Calculated properties

compound & space group & case & theory & remark & result \\
\hline
the reaction 3/2 Al(C2H5)3(g) + IrCl(CO)3(g) → IrAl(s) + 1/2 Al(C2H5)Cl2(g) + 2 C2H4(g) + 2 C2H6(g) + 3 CO(g) & - & - & ωB97M(2) with measured sublimation enthalpies and rev-vdW-DF2's formation energy of the solid & the same calculation in ωB97M-V missed its lab check & ΔH$_r$ at 298 K -0.85 eV \\
4H-carborundum & - & gold substitutional on silicon, 4H polytype, charge -2, spin 1/2, on the hexagonal site of Si, about Cs symmetry, nucleus: Si with 4 C at 1.80 to 1.90 Å, 3.12 Å from the atom with the most spin, mean of 2 alike & DFT-HSE06 & the isotropic part lacks core polarization & isotropic HFCC of ²⁹Si -10.0 MHz; ²⁹Si anisotropic hyperfine parameter b (with A∥ = a + 2b) -0.76 MHz \\
vanadium(III) nitride & P$\bar{6}$m2 & vacancy-mediated silver diffusion, at a V lattice site with a paired V vacancy, rich limits bounded by the pure elements or by spontaneously forming vacancies, no competing compounds included & PBEsol on r²SCAN geometries & the same calculation in r2SCAN missed its lab check; a structure wasn't relaxed in its final electronic state; diffusion in real samples may be far faster & diffusion activation energy at the equilibrium vacancy concentration under V-rich conditions 7.26 eV; diffusion activation energy at the equilibrium vacancy concentration under N-rich conditions 4.50 eV \\
an O vacancy near the interface of SiO2 on Si0.75Ge0.25(110) strained to Si & - & 5.1 Å into the amorphous SiO2 from interface 1, at a site bonded to 2 Si & DFT-HSE06 & one site in one model; the carrier is trapped on other atoms nearby; its rebonding leaves an atom further out short of a bond; the defect moves or rebonds away from this site & total spin magnetisation in charge state +1 1 μ_B; shortest Si-Si distance across the vacancy in charge state +1 3.03 Å; largest Hirshfeld-projected spin on any one atom, an Si atom, charge state +1 0.54 μ_B \\